Rh2AlH2 in I4/mmm, #139, (103) surface plane
functional: DFT (PBE)
work function: 5.0 eV